Relaxed structures from a DFT study of CH3 adsorbed on bare monoclinic ZrO2(-111)

They can include metastable forms and reference structures, such as a clean host or a free molecule. Learned potentials proposed many of the starting structures, and made any amorphous part.

A slab (CH3O72Zr36, net moment 1 μB), relaxed in r2SCAN+rVV10 with the first 36 atoms held:
112
Lattice="11.9703 0 0 -4.9808 11.1149 0 0 0 26" pbc="T T F"
O 8.003 3.232 5
O 2.352 6.937 5
O -3.298 10.642 5
O 10.682 0.442 5.446
O 5.032 4.147 5.446
O -0.619 7.852 5.446
O 4.436 0.532 5.537
O -1.214 4.237 5.537
O 5.106 7.942 5.537
O 8.232 0.659 5.926
Zr 9.528 2.347 5.899
O 2.582 4.364 5.926
Zr 3.877 6.052 5.899
O -3.069 8.069 5.926
Zr -1.773 9.757 5.899
O 1.8 2.027 6.142
O 8.12 5.732 6.142
O 2.47 9.437 6.142
Zr 3.832 2.599 6.155
Zr -1.819 6.304 6.155
Zr 4.501 10.009 6.155
Zr 6.307 0.128 6.431
Zr 0.589 0.353 6.428
Zr 0.657 3.833 6.431
Zr 6.909 4.058 6.428
Zr 6.976 7.538 6.431
Zr 1.258 7.763 6.428
O 5.876 2.143 6.948
O 0.226 5.848 6.948
O 6.546 9.553 6.948
O -0.562 2.257 7.149
O 5.758 5.962 7.149
O 0.108 9.667 7.149
O 8.593 3.098 7.498
O 2.943 6.803 7.498
O -2.708 10.508 7.498
O 3.779 2.959 8.136
O -1.883 6.636 8.142
O 4.442 10.359 8.138
O 6.692 0.215 8.511
O 1.037 3.921 8.518
O 7.362 7.625 8.511
O 0.248 0.303 8.737
O 6.561 4.008 8.738
O 0.909 7.711 8.731
Zr 5.538 2.069 9.05
Zr -0.111 5.772 9.051
Zr 6.209 9.483 9.05
O 4.255 0.469 9.202
O 4.922 7.885 9.212
Zr -0.283 2.289 9.334
O -1.389 4.17 9.28
Zr 6.045 5.996 9.289
Zr 0.393 9.697 9.288
Zr 8.613 3.602 9.524
Zr 2.966 7.314 9.516
Zr -2.68 11.002 9.491
O 9.721 1.725 9.589
O 4.091 5.43 9.602
O -1.567 9.13 9.585
Zr 2.801 3.843 9.75
Zr 8.446 0.129 9.754
Zr -2.855 7.534 9.76
O 1.819 1.888 10.055
O 8.097 5.593 10.076
O 2.443 9.294 10.066
O 7.291 1.985 10.304
O 1.645 5.689 10.298
O -4.006 9.393 10.297
O 4.559 2.94 10.671
O -1.072 6.678 10.666
O 5.243 10.378 10.666
O 6.055 6.495 11.314
O 0.399 10.195 11.313
O -0.254 2.633 11.376
O -2.413 11.057 11.643
O 8.873 3.642 11.7
O 3.253 7.346 11.663
O 8.081 0.032 11.835
O 2.448 3.747 11.85
O -3.195 7.469 11.847
Zr 1.475 1.756 12.256
Zr 7.673 2.043 12.39
Zr 7.724 5.547 12.382
Zr 2.027 5.765 12.378
Zr 2.107 9.246 12.37
Zr -3.63 9.468 12.382
Zr -1.139 7.03 12.645
Zr 4.498 3.299 12.652
O 6.516 3.867 12.657
O 0.894 7.581 12.655
Zr 5.171 10.725 12.652
O 0.252 0.156 12.777
O 5.744 1.532 12.906
Zr -1.274 3.668 12.91
O 0.115 5.254 12.947
Zr 5.122 7.266 12.907
O 6.423 8.929 12.854
Zr -0.51 10.951 12.919
O 9.54 1.582 13.227
O 3.883 5.356 13.282
O -2.36 5.508 13.342
O -1.755 9.082 13.275
O 3.288 1.738 13.36
O 3.977 9.171 13.363
O 6.635 6.369 13.814
O 1.009 10.072 13.81
O 0.474 2.713 13.869
H 1.661 3.86 15.127
C 0.962 3.013 15.159
H 1.489 2.153 15.58
H 0.132 3.28 15.821

A slab (CH3O72Zr36, net moment 1 μB), relaxed in r2SCAN+rVV10 with the first 36 atoms held:
112
Lattice="11.9703 0 0 -4.9808 11.1149 0 0 0 26" pbc="T T F"
O 8.003 3.232 5
O 2.352 6.937 5
O -3.298 10.642 5
O 10.682 0.442 5.446
O 5.032 4.147 5.446
O -0.619 7.852 5.446
O 4.436 0.532 5.537
O -1.214 4.237 5.537
O 5.106 7.942 5.537
O 8.232 0.659 5.926
Zr 9.528 2.347 5.899
O 2.582 4.364 5.926
Zr 3.877 6.052 5.899
O -3.069 8.069 5.926
Zr -1.773 9.757 5.899
O 1.8 2.027 6.142
O 8.12 5.732 6.142
O 2.47 9.437 6.142
Zr 3.832 2.599 6.155
Zr -1.819 6.304 6.155
Zr 4.501 10.009 6.155
Zr 6.307 0.128 6.431
Zr 0.589 0.353 6.428
Zr 0.657 3.833 6.431
Zr 6.909 4.058 6.428
Zr 6.976 7.538 6.431
Zr 1.258 7.763 6.428
O 5.876 2.143 6.948
O 0.226 5.848 6.948
O 6.546 9.553 6.948
O -0.562 2.257 7.149
O 5.758 5.962 7.149
O 0.108 9.667 7.149
O 8.593 3.098 7.498
O 2.943 6.803 7.498
O -2.708 10.508 7.498
O 3.779 2.958 8.136
O -1.883 6.638 8.142
O 4.442 10.36 8.138
O 6.693 0.215 8.511
O 1.038 3.921 8.518
O 7.362 7.625 8.511
O 0.247 0.303 8.738
O 6.561 4.008 8.738
O 0.909 7.711 8.731
Zr 6.209 9.483 9.05
Zr 5.538 2.069 9.051
Zr -0.111 5.772 9.052
O 4.255 0.469 9.204
O 4.921 7.885 9.213
Zr -0.282 2.291 9.331
O -1.391 4.172 9.273
Zr 6.045 5.996 9.289
Zr 0.393 9.697 9.288
Zr 8.613 3.602 9.523
Zr 2.966 7.313 9.517
Zr -2.681 11.003 9.491
O 9.723 1.726 9.595
O 4.091 5.43 9.601
O -1.568 9.132 9.585
Zr 8.446 0.129 9.754
Zr 2.801 3.842 9.75
Zr -2.855 7.535 9.76
O 1.818 1.887 10.053
O 8.097 5.593 10.076
O 2.443 9.294 10.067
O 7.291 1.984 10.305
O 1.645 5.688 10.298
O -4.006 9.393 10.298
O 4.561 2.941 10.671
O -1.071 6.681 10.663
O 5.245 10.378 10.666
O 6.054 6.493 11.314
O 0.397 10.19 11.315
O -0.243 2.653 11.369
O -2.42 11.06 11.644
O 8.867 3.641 11.701
O 3.251 7.345 11.664
O 8.082 0.031 11.835
O 2.45 3.744 11.849
O -3.195 7.468 11.848
Zr 1.476 1.758 12.262
Zr 7.672 2.04 12.39
Zr 7.723 5.547 12.384
Zr 2.026 5.762 12.381
Zr 2.104 9.242 12.372
Zr -3.63 9.469 12.383
Zr -1.139 7.024 12.644
Zr 4.498 3.298 12.654
O 6.516 3.866 12.663
O 0.895 7.578 12.667
Zr 5.168 10.721 12.651
O 0.253 0.16 12.793
O 5.746 1.529 12.904
Zr -1.279 3.669 12.901
O 0.11 5.248 12.921
Zr 5.121 7.264 12.907
O 6.421 8.93 12.852
Zr -0.511 10.949 12.921
O 9.542 1.58 13.234
O 3.887 5.354 13.278
O -2.364 5.506 13.348
O -1.757 9.083 13.274
O 3.292 1.734 13.361
O 3.975 9.17 13.364
O 6.634 6.371 13.815
O 1.009 10.073 13.811
O 0.464 2.69 13.879
C 0.521 2.231 15.215
H -0.133 1.362 15.352
H 1.548 1.946 15.472
H 0.194 3.022 15.897

A slab (CH3O72Zr36, net moment 1 μB), relaxed in r2SCAN+rVV10 with the first 36 atoms held:
112
Lattice="11.9703 0 0 -4.9808 11.1149 0 0 0 26" pbc="T T F"
O 8.003 3.232 5
O 2.352 6.937 5
O -3.298 10.642 5
O 10.682 0.442 5.446
O 5.032 4.147 5.446
O -0.619 7.852 5.446
O 4.436 0.532 5.537
O -1.214 4.237 5.537
O 5.106 7.942 5.537
O 8.232 0.659 5.926
Zr 9.528 2.347 5.899
O 2.582 4.364 5.926
Zr 3.877 6.052 5.899
O -3.069 8.069 5.926
Zr -1.773 9.757 5.899
O 1.8 2.027 6.142
O 8.12 5.732 6.142
O 2.47 9.437 6.142
Zr 3.832 2.599 6.155
Zr -1.819 6.304 6.155
Zr 4.501 10.009 6.155
Zr 6.307 0.128 6.431
Zr 0.589 0.353 6.428
Zr 0.657 3.833 6.431
Zr 6.909 4.058 6.428
Zr 6.976 7.538 6.431
Zr 1.258 7.763 6.428
O 5.876 2.143 6.948
O 0.226 5.848 6.948
O 6.546 9.553 6.948
O -0.562 2.257 7.149
O 5.758 5.962 7.149
O 0.108 9.667 7.149
O 8.593 3.098 7.498
O 2.943 6.803 7.498
O -2.708 10.508 7.498
O 3.779 2.958 8.136
O -1.883 6.638 8.142
O 4.442 10.36 8.138
O 6.693 0.214 8.511
O 1.038 3.921 8.518
O 7.362 7.625 8.511
O 0.247 0.303 8.738
O 6.561 4.008 8.738
O 0.909 7.711 8.731
Zr 6.209 9.483 9.05
Zr 5.538 2.069 9.051
Zr -0.111 5.772 9.052
O 4.255 0.469 9.204
O 4.921 7.885 9.213
Zr -0.282 2.291 9.331
O -1.392 4.172 9.273
Zr 6.045 5.996 9.289
Zr 0.393 9.697 9.288
Zr 8.613 3.602 9.523
Zr 2.966 7.312 9.517
Zr -2.681 11.003 9.491
O 9.723 1.726 9.595
O 4.091 5.429 9.6
O -1.568 9.132 9.585
Zr 8.446 0.129 9.754
Zr 2.801 3.842 9.751
Zr -2.855 7.534 9.76
O 1.818 1.887 10.053
O 8.097 5.593 10.076
O 2.443 9.294 10.067
O 7.291 1.983 10.305
O 1.645 5.688 10.298
O -4.006 9.393 10.298
O 4.561 2.941 10.671
O -1.071 6.681 10.663
O 5.245 10.378 10.666
O 6.054 6.492 11.314
O 0.397 10.19 11.315
O -0.243 2.653 11.369
O -2.42 11.059 11.644
O 8.867 3.64 11.7
O 3.251 7.344 11.664
O 8.082 0.031 11.835
O 2.45 3.744 11.849
O -3.195 7.468 11.848
Zr 1.476 1.758 12.262
Zr 7.671 2.04 12.39
Zr 7.723 5.546 12.384
Zr 2.026 5.761 12.381
Zr 2.104 9.242 12.372
Zr -3.63 9.468 12.383
Zr -1.139 7.023 12.644
Zr 4.498 3.298 12.654
O 6.516 3.865 12.663
O 0.895 7.577 12.667
Zr 5.168 10.721 12.651
O 0.253 0.159 12.793
O 5.746 1.529 12.904
Zr -1.28 3.668 12.902
O 0.11 5.248 12.921
Zr 5.12 7.263 12.907
O 6.422 8.93 12.851
Zr -0.512 10.949 12.921
O 9.541 1.58 13.233
O 3.886 5.354 13.278
O -2.364 5.505 13.348
O -1.757 9.082 13.274
O 3.292 1.734 13.361
O 3.975 9.17 13.364
O 6.634 6.37 13.815
O 1.009 10.072 13.812
O 0.463 2.688 13.879
C 0.523 2.23 15.216
H -0.112 1.347 15.349
H 1.554 1.968 15.478
H 0.174 3.012 15.896

A slab (CH3O72Zr36, net moment 1 μB), relaxed in r2SCAN+rVV10 with the first 36 atoms held:
112
Lattice="11.9703 0 0 -4.9808 11.1149 0 0 0 26" pbc="T T F"
O 8.003 3.232 5
O 2.352 6.937 5
O -3.298 10.642 5
O 10.682 0.442 5.446
O 5.032 4.147 5.446
O -0.619 7.852 5.446
O 4.436 0.532 5.537
O -1.214 4.237 5.537
O 5.106 7.942 5.537
O 8.232 0.659 5.926
Zr 9.528 2.347 5.899
O 2.582 4.364 5.926
Zr 3.877 6.052 5.899
O -3.069 8.069 5.926
Zr -1.773 9.757 5.899
O 1.8 2.027 6.142
O 8.12 5.732 6.142
O 2.47 9.437 6.142
Zr 3.832 2.599 6.155
Zr -1.819 6.304 6.155
Zr 4.501 10.009 6.155
Zr 6.307 0.128 6.431
Zr 0.589 0.353 6.428
Zr 0.657 3.833 6.431
Zr 6.909 4.058 6.428
Zr 6.976 7.538 6.431
Zr 1.258 7.763 6.428
O 5.876 2.143 6.948
O 0.226 5.848 6.948
O 6.546 9.553 6.948
O -0.562 2.257 7.149
O 5.758 5.962 7.149
O 0.108 9.667 7.149
O 8.593 3.098 7.498
O 2.943 6.803 7.498
O -2.708 10.508 7.498
O 3.777 2.958 8.137
O -1.876 6.663 8.141
O 4.445 10.364 8.139
O 6.694 0.215 8.51
O 1.041 3.921 8.511
O 7.365 7.625 8.512
O 0.24 0.301 8.738
O 6.562 4.008 8.738
O 0.91 7.714 8.737
Zr 5.542 2.068 9.049
Zr 6.213 9.476 9.049
Zr -0.115 5.777 9.056
O 4.249 0.474 9.197
O -1.402 4.176 9.203
O 4.921 7.883 9.201
Zr -0.278 2.291 9.287
Zr 6.044 5.997 9.289
Zr 0.391 9.7 9.289
Zr 8.617 3.608 9.518
Zr 2.968 7.314 9.516
Zr -2.684 11.02 9.516
O 9.738 1.72 9.603
O 4.092 5.426 9.605
O -1.56 9.134 9.61
Zr 8.449 0.126 9.757
Zr 2.798 3.831 9.753
Zr -2.843 7.532 9.77
O 1.777 1.895 10.065
O 8.098 5.597 10.076
O 2.446 9.302 10.072
O 7.295 1.976 10.297
O 1.65 5.684 10.291
O -4.003 9.386 10.299
O 4.563 2.939 10.67
O -1.089 6.642 10.678
O 5.233 10.35 10.671
O -0.256 2.796 11.309
O 6.066 6.51 11.311
O 0.419 10.227 11.307
O 8.899 3.638 11.655
O 3.257 7.349 11.656
O -2.404 11.065 11.653
O 8.112 0.052 11.86
O 2.462 3.757 11.855
O -3.182 7.463 11.878
Zr 1.43 1.845 12.376
Zr 7.681 2.065 12.377
Zr 7.75 5.545 12.378
Zr 2.031 5.772 12.366
Zr 2.099 9.251 12.372
Zr -3.623 9.485 12.374
O 0.89 7.578 12.624
O 0.216 0.171 12.665
Zr 4.507 3.302 12.652
O 6.537 3.873 12.66
Zr -1.146 7.005 12.695
Zr 5.174 10.71 12.653
O 5.76 1.537 12.9
Zr -1.191 3.55 12.905
O 0.11 5.237 12.88
Zr 5.131 7.258 12.909
O 6.424 8.949 12.893
Zr -0.525 10.967 12.902
O 9.55 1.662 13.275
O 3.898 5.368 13.273
O -1.762 9.107 13.273
O 3.307 1.755 13.362
O -2.349 5.436 13.364
O 3.971 9.162 13.365
O 0.335 2.668 13.807
O 6.655 6.369 13.809
O 0.987 10.054 13.811
H -0.008 8.141 15.223
C -0.589 7.247 15.421
H -0.093 6.297 15.564
H -1.624 7.339 15.72
